Computed values

The reaction O-SiHCl(OH)* + H2O → O-SiH(OH)2* + HCl (co-reactant's ligand exchange; following O-H* + SiHCl3 → O-SiHCl2* + HCl and then O-SiHCl2* + H2O → O-SiHCl(OH)* + HCl; the grafted Si is bonded to one O of the surface) on OH-terminated α-cristobalite SiO₂(101) with 4.9 OH nm⁻² as single silanols (in-plane supercell area of 1.63 nm²) was studied in HSE06-D3(BJ)//r2SCAN+rVV10 with a ωB97M-V cluster correction (remark: r2SCAN+rVV10 missed its lab check on barriers; a higher saddle may lie on the way), where its activation barrier (from the adsorbed state) equals 1.01 eV, its transition-state energy (relative to the separated reactants) equals 0.26 eV and its reverse barrier (from the adsorbed products) equals 0.69 eV. The Lu_{Hf} defect in monoclinic HfO₂ (charge 0, spin 1/2, about C1 symmetry, nucleus: O with 2 Hf at 2.11 to 2.21 Å and 1 Lu at 2.25 Å, with the most spin) was studied in HSE06 (remark: a lower, rearranged state exists), where its net p spin on the atom (in its PAW sphere) equals 0.641 electrons. the RuAl(110)/N/RuAl(110) sandwich (CsCl-type RuAl, 12.7 N atoms per nm²) (layers listed bottom to top, close-packed directions aligned) was studied in r2SCAN (remark: an idealized interface; a lower structure may exist), where its mean Bader charge of the interlayer's N atoms equals -1.77 e, its shortest N-Al distance equals 1.82 Å and its shortest N-Ru distance equals 1.92 Å. Within harmonic transition-state theory on RPBE//rev-vdW-DF2, (CH₃)₂NNH₂* → CH₃N(CH₂)NH₂* + H* on Mo(110) precovered with 2.7 CH₂CHCH₂/nm² (in-plane cell area 1.12 nm²) (remark: may be too fast, as any rise to the separated fragments isn't counted) is found to have a log10 of the forward rate constant in s⁻¹ (200 °C) of 3.6, a log10 of the forward rate constant in s⁻¹ (300 °C) of 5.0 and a log10 of the forward rate constant in s⁻¹ (400 °C) of 6.0. The Ir_{Cd} defect in Mg₃CdTe₄ in #215 (alloy with an ordered atomic arrangement) was studied in HSE06, where its distance from the Ir atom to its nearest neighbour, Te (charge +2) equals 2.55 Å and its displacement of the Ir atom from the lattice site (charge +2) equals 0.10 Å. A Hf atom (in C9H24HfN3; bonded to 3 N, and to 2 O of the surface) of the adsorbed product of the step O-H* + Hf(NEtMe)4 → O-Hf(NEtMe)3* + HNEtMe on hydroxylated hexagonal La2O3(0001), with 10.0 OH per nm² (coverage 0.83 per nm²) was studied in r2SCAN ΔSCF on r2SCAN+rVV10 geometries (remark: its lab check passed, but had no case like this; one of several forms of this termination; the surface is metastable, as it has a lower form; its calibration, in a metal, may not carry over; the product may have lower forms; a little less sure, as it converged slowly; less sure for a transition metal in a compound), where its core-level Hf 4f7/2 binding energy (from the vacuum level of the adsorbate-free surface, calibrated to one measured line) equals 18.80 eV. Within r2SCAN molecular dynamics, the recoil ejection of F from the surface of initially bare Cu(111), then modified (added F: 6.1 per nm²) (kick along the outward normal to the F atom, which has 3 F-Cu bonds to the surface and is outermost, 0.66 nm² cell at 0 K) (remark: this method missed its lab check on differences between elements' cohesive energies) is found to have a threshold recoil energy of 4.17 eV and a ratio of the threshold recoil energy to the frozen-atom removal energy of 1.04. the elementary step HI_ad → H_ad + I_ad on the Ru(0001) surface in the presence of 2.9 coadsorbed PF₃ per nm² (in-plane cell area 1.02 nm²) was studied in harmonic transition-state theory on RPBE//rev-vdW-DF2 (remark: the saddle is mainly another motion than the bond's breaking), where its log10 of the forward rate constant in s⁻¹ (200 °C) equals 12.3, its log10 of the forward rate constant in s⁻¹ (300 °C) equals 12.4, its log10 of the forward rate constant in s⁻¹ (400 °C) equals 12.4 and its log10 of the backward rate constant in s⁻¹ (300 °C, per site at unit coverages) equals -5.4. Within HSE06//r2SCAN+rVV10, the reaction OH(surface) + HBr(g) → Br(surface) + H2O(g) on MgO(111) pre-hydroxylated to 13.1 bridging OH/nm², with 6.6 OH/nm² subsequently displaced by Br (surface area of 0.92 nm² per cell) (remark: not checked against measurements; a rebuilt layer, which a real surface needn't reach) is found to have a mean reaction energy (from zero up to this coverage) of 0.25 eV and a mean reaction energy (from 3.3 per nm² up to this coverage) of 0.60 eV. the (V_O + S) complex near the interface of a HfO₂/SiO₂ stack on a Si(001) substrate (0.1 Å into the amorphous SiO₂ from interface 1, the upper (001) face of silicon against SiO₂) was studied in HISS (remark: one site in one model; one charge is only metastable; the defect moves or rebonds away from this site; includes a wider rearrangement of the stack; the same calculation in HSE06 missed its lab check), where its transition level above valence band of Si (+2/0) equals -1.04 eV and its transition level above valence band of Si (+1/0) equals -2.50 eV. Within r2SCAN+rVV10, AlN with dual cation substitution by Zn (16.7%) and Si (16.7%) in the layered-hexagonal (h-BN-type) phase, layers held planar (wz (0001) in-plane lattice, ε∥ = +1%, 1 SQS, Al₃₂Zn₈Si₈N₄₈) (remark: not checked against measurements) is found to have an energy relative to the wurtzite film of 445.2 meV per formula unit. C on O's site next to F on O's site in α-Al2O3 in R-3c (charge 0, spin 1/2, about C1 symmetry, nucleus: Al with 4 O at 1.79 to 1.98 Å and 1 C at 1.93 Å, 1.93 Å from the atom with the most spin) was studied in HSE06, where its quadrupole coupling eQVzz/h of ²⁷Al equals -14.1 MHz, its field-gradient asymmetry η equals 0.20, its net spin on the atom (in its Voronoi cell) equals 0.021 electrons, its net s spin on the atom (in its PAW sphere) equals 0.004 electrons, its net p spin on the atom (in its PAW sphere) equals 0.006 electrons and its net d spin on the atom (in its PAW sphere) equals 0.004 electrons.